{"formula": "tetragonal Pd4 Se1", "sg": "#114", "case": "-3% biaxial strain in the (001) plane, other dimensions held", "xc": "SCAN+rVV10", "density of states N(E) averaged over approximately EF ± 0.2 eV [states/eV per atom]": 0.396, "strain-induced change in total energy [meV/atom]": 34.23, "mean biaxial stress (tension positive) [GPa]": -12.98}
{"formula": "tetragonal Bi3 Cd2 Cs1 Mg2", "sg": "#99", "xc": "AK13", "direction-averaged hole mass mh (harmonic mean) [m_0]": 0.411}
{"formula": "monoclinic Ge1 Hf2 Nb1 Si1 Ta1", "sg": "#15", "xc": "DFT (PBEsol)", "remark": "doubtful: it relaxed to a cell whose proportions differ from the given one's by over 8%", "heat of formation [eV per atom]": -0.7}
{"formula": "tetragonal Li1 Rh2 Zr1", "sg": "#123", "case": "+1.2% shear strain between [110] and [001]", "xc": "HSE12", "lowest optical phonon frequency at Γ (imaginary shown as negative) [cm-1]": 132.2}
{"formula": "monoclinic Na1 S1 Sb1", "sg": "#11", "xc": "HSE06 hybrid DFT", "calculated lowest direct band-gap energy E_dir [eV]": 0.178}
{"formula": "monoclinic Cd1 Cu2 Se1 Si1 Te3", "sg": "#8", "case": "-3% uniaxial strain along [100], other dimensions held", "xc": "HSE06 hybrid DFT", "remark": "without LO-TO splitting", "highest Γ-point phonon frequency [cm-1]": 399}
{"formula": "NaAg2ScCl6", "sg": "R-3", "case": "-2% uniaxial strain along [1-100]", "xc": "r2SCAN meta-GGA", "V/N [Å³ per atom]": 24}
{"formula": "tetragonal Ru1 Sn2", "sg": "#140", "case": "+1.6% biaxial strain in the (100) plane, other dimensions held", "xc": "revTPSS", "density of states N(E) averaged over approximately EF ± 0.2 eV [states/eV per atom]": 0.652}
{"formula": "hexagonal Ge1 Pt1 Ti1", "sg": "#194", "xc": "DFT (PBEsol)", "remark": "doubtful", "density of states N(E) averaged over approximately EF ± 0.2 eV [states/eV per atom]": 0.698}
{"formula": "In4Bi3Sb", "sg": "I4mm", "xc": "DFT-LDA", "density of states N(E) averaged over approximately EF ± 0.4 eV [states/eV per atom]": 0.348, "ΔH_mix relative to InBi (P4/nmm) and InSb (P4/nmm) [meV/atom]": 2.450}
{"formula": "orthorhombic Cu1 Ir1 N2 Sr2", "sg": "#47", "xc": "r2SCAN meta-GGA", "density [g/cm³]": 7.070, "average nearest-neighbor distance ⟨dNN⟩ [Å]": 2.134, "unit cell dimension a [Å]": 3.740, "lattice constant b [Å]": 3.764, "lattice constant c [Å]": 7.658, "Sr-site bond length averaged over the 4 nearest neighbours [Å]": 2.681}
{"formula": "NaLiSeO4", "sg": "I-4", "xc": "DD-r2SCANH", "calculated energy gap [eV]": 9.1}
{"formula": "hexagonal Cu4 Sc3 Si2", "sg": "#189", "xc": "HSE06 hybrid DFT", "heat of formation [eV per atom]": -0.6}
{"formula": "ZnRh2NiC", "sg": "P4/mmm", "xc": "DFT-LDA", "V/N [Å³ per atom]": 12}
{"formula": "monoclinic Ag1 S1 Sc1 Se1", "sg": "#8", "case": "-1% biaxial strain in the (010) plane", "xc": "r2SCAN meta-GGA", "strain-induced change in total energy [meV/atom]": 1.680, "mean biaxial stress (tension positive) [GPa]": -1.223}
{"formula": "trigonal Pt1 S1 Se3 Zr1", "sg": "#156", "case": "+2.25% biaxial strain in the (0001) plane, other dimensions held", "xc": "SCAN+rVV10", "calculated energy gap [eV]": 0.4}
{"formula": "rhombohedral Cd1 Ga1 P1 Se1", "sg": "#160", "xc": "mBJ", "average electron effective mass [m_0]": 0.15}
{"formula": "orthorhombic Ga1 Li1 S1 Te1", "sg": "#24", "xc": "DFT (PBEsol)", "remark": "without LO-TO splitting", "highest Γ-point phonon frequency [cm-1]": 349}
{"formula": "IrRhSn4", "sg": "P4/mmm", "xc": "DFT (PBEsol)", "density of states N(E) averaged over approximately EF ± 0.2 eV [states/eV per atom]": 0.390, "ħω_p (directional average) [eV]": 5.503, "in-plane Drude plasma frequency [eV]": 5.621, "c-axis unscreened plasma energy [eV]": 5.258, "basal-plane ρλ [10⁻¹⁶ Ω m²]": 12.81}
{"formula": "rhombohedral Al1 As5 B1 Ga3", "sg": "#160", "xc": "PET-MAD-S 1.6 (machine-learned potential)", "heat of formation [eV per atom]": -0.3}
{"formula": "orthorhombic Hf1 Si6 V1 W1", "sg": "#42", "xc": "DFT (PBEsol)", "V/N [Å³ per atom]": 14}
{"formula": "orthorhombic Pb1 Si2 Sn3", "sg": "#44", "case": "+3.6% biaxial strain in the (100) plane", "xc": "HSE06 hybrid DFT", "density of states N(E) averaged over approximately EF ± 0.2 eV [states/eV per atom]": 0.104, "strain-induced change in total energy [meV/atom]": 23.83, "mean biaxial stress (tension positive) [GPa]": 3.168}
{"formula": "Ni5Al", "sg": "Cmmm", "xc": "HSE06 hybrid DFT", "total magnetic moment per atom [μ_B/atom]": 0.5}
{"formula": "YCuSe2", "sg": "R-3m", "xc": "DFT-LDA", "average electron effective mass [m_0]": 0.58}